Calculated properties

optB88-vdW//rev-vdW-DF2 predicts that SiClF adsorption on Ru/Si-terminated CsCl-type RuSi(110) (remark: the same calculation in rev-vdW-DF2 missed its lab check) has a formation energy relative to HF(g), SiH4(g), HCl(g) and H2(g) of -3.08 eV.
rev-vdW-DF2 predicts that CHC adsorbed on the (10-12) facet of TaSi2 with Si as the terminating layer (remark: this method missed its lab check) has a reaction energy of formation from gaseous CH4 and gaseous H2 of 2.13 eV.
optB88-vdW//rev-vdW-DF2 predicts that Ta(HCl)(NH2)Cl3 adsorbed on N-terminated ε-TaN(10-11) (remark: the same calculation in rev-vdW-DF2 missed its lab check) has a formation energy taking Ta(s), HCl(g), NH3(g) and H2(g) as the reference states of -7.66 eV.
r2SCAN gives interstitial fluorine in amorphous indium gallium zinc oxide (In:Ga:Zn = 3:1:1) (fluoride when the charge is -1, with F bonds of 2.17 Å to In, 2.18 Å to Ga and 2.21 Å to a second In, Fermi level at the CB minimum, μ_F taken from ½F2) (remark: a learned potential made the glass; not checked against measurements; one site in one model) a ΔEf (charge -1) of -2.85 eV.
optB88-vdW//rev-vdW-DF2 predicts that Ti(cyclo[CCHCHCHCH])(CH3)2Cp adsorbed on Si-terminated C49-TiSi2(021) (axes a < c < b) (remark: the same calculation in rev-vdW-DF2 missed its lab check) has a formation energy relative to Ti(s), CH4(g) and H2(g) of 10.21 eV.
HSE06 gives one N atom replacing one O atom in amorphous In-Ga-Zn oxide (In:Ga:Zn atomic ratio 3:2:1) (fourfold O site in the pristine host with Ga at 1.97 Å and In at 2.12, 2.19 and 2.22 Å, EF = EC, ½N2 and ½O2 as references) (remark: a learned potential made the glass; not checked against measurements, and a related check on crystals missed; one site in one model) a ΔEf (charge +1) of 5.80 eV and a ΔEf (charge -1) of 4.13 eV.
rev-vdW-DF2 gives Sc(C2H5)Cp2 adsorbed on Al/Sc-terminated Al3Sc(111) (remark: this method missed its lab check; some starts fell apart, so it may be short-lived) a formation energy relative to Sc(s), CH4(g) and H2(g) of 9.42 eV.
optB88-vdW//rev-vdW-DF2 predicts that cyclo[C(CH3)(SiI2)CHCHCHCH] adsorbed on Sc/Si-terminated ScSi(010) (axes c < a < b) (remark: the same calculation in rev-vdW-DF2 missed its lab check; a pose with a barely broken bond is lower; some starts fell apart, so it may be short-lived) has a formation energy relative to CH4(g), SiH4(g), HI(g) and H2(g) of 2.72 eV.
RPBE//rev-vdW-DF2 gives Ir(CH2CHCHCH2)Cp adsorbed on Ir(111) (remark: the same calculation in rev-vdW-DF2 missed its lab check) a formation energy (against Ir(CH2CHCHCH2)Cp(g)) of 0.33 eV and a formation energy relative to Ir(s), CH4(g) and H2(g) of 12.55 eV.
DD-PBE0 predicts that hydrogen interstitial in melt-quenched amorphous InGaZnO4 (270 K/ps) (averaged over sites, EF = CBM, ½H2 reference) (remark: a learned potential made the glass; not checked against measurements) has a ΔEf (charge +1) of -0.29 eV and a ΔEf for q = -1, considering only hydridic H for q = -1 of 0.47 eV.
r2SCAN+rVV10//rev-vdW-DF2 gives cyclo[CH(SiCl2)CHCHCHCH] adsorbed on Si-terminated hexagonal MoSi2(10-11) (remark: the same calculation in rev-vdW-DF2 missed its lab check; some starts fell apart, so it may be short-lived) a formation energy relative to HCl(g), SiH4(g), CH4(g) and H2(g) of 2.91 eV.
HSE06 (relaxed in HSE06) predicts that a-In-Zn-O (In:Zn = 1:1) containing an F_i defect (fluoride site at q = -1, F–In bond lengths 2.14 and 2.29 Å, Fermi level at the CBM, referenced to ½F2) (remark: a learned potential made the glass; not checked against measurements; one site in one model) has a ΔEf (charge -1) of -3.07 eV.
rev-vdW-DF2 gives the AlClI adsorbate on the Al/Co-terminated CoAl(110) facet (remark: this method missed its lab check; a bond is so stretched that an adsorbate may be little more than its pieces; some starts fell apart, so it may be short-lived) a formation energy taking Al(s), HCl(g), HI(g) and H2(g) as the reference states of -4.62 eV.
r2SCAN predicts that interstitial oxygen in amorphous indium gallium zinc oxide (In:Ga:Zn = 2:3:1) (at a site where it rests at charge 0 as a peroxide ion, with O bonded to Ga at 2.06 Å, Ga at 2.24 Å, In at 2.28 Å, and O bonded to In at 2.19 Å, In at 2.45 Å, Fermi level at the conduction band minimum, against ½O2) (remark: a learned potential made the glass; not checked against measurements, and a related check on crystals missed; one site in one model) has a ΔEf (charge 0) of 0.05 eV and a ΔEf (charge -2) of -0.91 eV.
HSE06 (relaxed in HSE06) gives interstitial F in amorphous In-Zn oxide (In:Zn = 1:2) (at a site where it rests at charge -1 as a fluoride ion, with F bonded to In at 2.19 Å, In at 2.34 Å, Fermi level at the conduction band minimum, against ½F2) (remark: a learned potential made the glass; not checked against measurements; one site in one model) a ΔEf (charge -1) of -3.31 eV.
RPBE//rev-vdW-DF2 gives adsorbed Al(acac)(CH3) on platinum (111) (acac: acetylacetonate) (remark: the same calculation in rev-vdW-DF2 missed its lab check) a formation energy taking Al(s), CH4(g), H2O(g) and H2(g) as the reference states of 4.15 eV.
HSE06 gives interstitial chlorine in amorphous indium gallium zinc oxide (In:Ga:Zn = 10:1:1) (site with chloride when q = -1, Cl–In bond lengths 2.49 and 2.54 Å, n-type limit with EF at the CBM, vs. 1/2 Cl2) (remark: a learned potential made the glass; not checked against measurements; one site in one model) a ΔEf (charge -1) of -0.67 eV.
rev-vdW-DF2 predicts that MoO2(NH2)Cl2 adsorbed on the Mo/N-terminated (001) surface of β-Mo2N (remark: this method missed its lab check) has an energy of formation from Mo(s), HCl(g), NH3(g), H2O(g) and H2(g) of -6.28 eV.
HSE06 gives oxygen vacancy near the Al2O3/Al0.25Ga0.75N(0001) interface (interface 2, Al0.25Ga0.75N (000-1) (N face)/amorphous Al2O3, d = 3.9 Å into the Al2O3, site bonded to 4 Al atoms, Fermi level at the VBM of Al0.25Ga0.75N, against O2 molecules) (remark: one site in one model; not checked against measurements) a ΔEf, charge state +1 of 3.34 eV and a ΔEf, charge state 0 of 6.66 eV.
RPBE//rev-vdW-DF2 gives SiF2I adsorbed on Si-terminated CoSi2(111) (remark: the same calculation in rev-vdW-DF2 missed its lab check) a formation energy relative to HF(g), SiH4(g), HI(g) and H2(g) of -3.19 eV.
HISS predicts that an O vacancy near the interface of amorphous Al2O3 on amorphous SiO2 (1.7 Å into the amorphous SiO2 from interface 1, at a site bonded to 2 Si, Fermi level at the VBM of amorphous Al2O3, against O2 molecules) (remark: one site in one model; not converged with the cell's size; not checked against measurements) has a ΔEf, charge state +2 of -1.48 eV.
optB88-vdW//rev-vdW-DF2 gives Co(CH2CHCH)* on Co/Si-terminated CoSi(100) with Si* preadsorbed at 15.4 nm⁻² (surface cell area 1.17 nm²) (remark: the same calculation in rev-vdW-DF2 missed its lab check on clean surfaces; the surface itself rearranges) a formation energy relative to Co(s), CH4(g) and H2(g) of 2.12 eV and a change in adsorbate binding energy from the clean surface (positive = weakened, negative = strengthened) of -0.96 eV.
HSE06 gives interstitial C near the interface of SiO2 on the polar faces of 4H-SiC (0.6 Å into the amorphous SiO2 from interface 2, the C face, (000-1), of 4H-SiC against SiO2, bonded to 1 C + 2 O at charge +2, bonded to 1 C + 1 H + 1 O + 1 Si at charge -2, Fermi level at the VBM of 4H-SiC, against graphite) (remark: one site in one model; includes a wider rearrangement of the stack; not checked against measurements) a ΔEf, charge state +1 of 1.91 eV, a ΔEf, charge state 0 of 1.89 eV and a ΔEf, charge state -1 of 5.49 eV.
r2SCAN gives N on O's site in amorphous In-Ga oxide (In:Ga = 1:2) (at an O site originally bonded to Ga at 1.85 Å, In at 2.12 Å, In at 2.19 Å, Ga at 2.21 Å, Fermi level at the conduction band minimum, against ½N2 and ½O2) (remark: a learned potential made the glass; not checked against measurements, and a related check on crystals missed; a single hole may be bound too weakly; one site in one model; a lower form of another sort isn't counted; the holes would rather be in the valence band) a ΔEf (charge 0) of 5.53 eV.
optB88-vdW//rev-vdW-DF2 gives BCl on B-precovered Ru(0001) (23.6 B/nm²) (surface cell area 1.02 nm²) (remark: the same calculation in rev-vdW-DF2 missed its lab check on clean surfaces; the surface itself rearranges; the layer has a lower arrangement that the search missed; the search may have missed a lower arrangement of the layer) a formation energy w.r.t. BH3(g) + HCl(g) + H2(g) of -2.56 eV and a change in adsorbate binding energy from the clean surface (positive = weakened, negative = strengthened) of -0.06 eV.
HSE06 gives interstitial oxygen in amorphous indium gallium zinc oxide (In:Ga:Zn = 4:2:3) (site forming a peroxide in charge state 0, one O bonded to Ga (1.92 Å) and Zn (2.08 Å), the other to two Zn (1.94 and 1.99 Å), Fermi level at the CBM, relative to ½O2) (remark: a learned potential made the glass; not checked against measurements, and a related check on crystals missed; a single hole may be bound too weakly; one site in one model) a ΔEf (charge -1) of 0.68 eV.
r2SCAN gives interstitial oxygen in amorphous indium gallium zinc oxide (In:Ga:Zn = 1:3:6) (at a site where it rests at charge 0 as a peroxide ion, with O bonded to Zn at 2.04 Å, In at 2.27 Å, Zn at 2.34 Å, and O bonded to Zn at 1.99 Å, Zn at 2.12 Å, Fermi level at the conduction band minimum, against ½O2) (remark: a learned potential made the glass; not checked against measurements, and a related check on crystals missed; a single hole may be bound too weakly; one site in one model) a ΔEf (charge -1) of -0.11 eV.
HSE06 predicts that one Cl atom replacing one O atom in amorphous In-Ga-Zn oxide (In:Ga:Zn atomic ratio 1:3:2) (O position with first-shell Ga at 1.84, 1.85 Å and Zn at 1.99 Å in the undefected host, EF at the CB minimum, (1/2)Cl2 and (1/2)O2 as energy references) (remark: a learned potential made the glass; not checked against measurements; one site in one model) has a ΔEf (charge +1) of 2.48 eV.
DD-PBE0 predicts that one F atom replacing one O atom in amorphous In-Ga-Zn oxide (In:Ga:Zn atomic ratio 1:2:1) (averaged over sites, Fermi level at EC, chemical potentials from ½F2 and ½O2) (remark: a learned potential made the glass; not checked against measurements; some of its traps are shallow in r2SCAN, and may ionise in a larger cell) has a ΔEf (charge -1) of -0.12 eV.
optB88-vdW//rev-vdW-DF2 gives CH2C(O)CHCHCHCH adsorbed on Rh(111) (remark: the same calculation in rev-vdW-DF2 missed its lab check) a formation energy w.r.t. CH4(g) + H2O(g) + H2(g) of 5.09 eV.
optB88-vdW//rev-vdW-DF2 predicts that atomic hydrogen adsorbed on molybdenum (321) with hydrogen preadsorbed at 10.8 atoms/nm² (surface cell area 1.11 nm²) (remark: the same calculation in rev-vdW-DF2 missed its lab check on clean surfaces) has an energy of formation from H2(g) of -0.33 eV and a change in adsorbate binding energy from the clean surface (positive = weakened, negative = strengthened) of 0.43 eV.
rev-vdW-DF2 predicts that cyclo[CH(SiI2)CHCHCHCH] adsorbate on the Si-terminated (10-12) surface of NbSi2 (remark: this method missed its lab check; a bond is so stretched that an adsorbate may be little more than its pieces; some starts fell apart, so it may be short-lived) has a formation energy relative to HI(g), SiH4(g), CH4(g) and H2(g) of 2.15 eV.